DFT results

ZnSnN2 (space group P3m1)
functional: PET-OMat-S (machine-learned potential)
shear modulus (VRH average): 62.64 GPa
Young's modulus E in the Hill approximation: 160.8 GPa
elastic stiffness coefficient c11: 228.2 GPa
elastic stiffness coefficient c12: 92.99 GPa
elastic stiffness coefficient c13: 64.98 GPa
elastic stiffness coefficient c33: 216.2 GPa

WNbTe4, 2D form, biaxially strained in plane by +2%
functional: DFT-r2SCAN
work function: 5.0 eV

InBP2 (space group P-4m2), +3% biaxial strain parallel to (001), zero out-of-plane strain
functional: LAK
strain energy Es: 19.48 meV per atom
average in-plane stress (tensile positive): 5.576 GPa

Sn2Si3C5 (space group Cm), +2.4% uniaxial strain along [010]
functional: DFT-PBE
atomic volume: 13 Å^3/atom

FeNi2F9 (space group P-3m1)
functional: PBE+U
E_form: -2.1 eV atom⁻¹

WMoSe4 (space group P-6m2), +1% biaxial strain in the (0001) plane
functional: r2SCAN+D3(BJ)
lattice constant a: 3.335 Å
cell length c: 12.98 Å
ρ: 7.911 g/cm^3
mean distance to the closest neighbouring atom: 2.536 Å
shortest W–X distance (X in the first shell): 2.538 Å
maximum first-shell W–neighbour separation r_max: 2.538 Å

Mo3Ru6Ni (space group P3m1), +1.5% uniaxial strain along [1-100]
functional: DFT-r2SCAN
density of states within about 0.2 eV of the Fermi energy: 1.001 states/eV per atom

Cd3MgZn2O6 (space group P31m), uniaxial [11-20] strain of +1%
functional: MACE-MPA-0 (machine-learned potential)
strain energy Es: 0.382 meV per atom
σ_uniaxial (tensile > 0): 0.841 GPa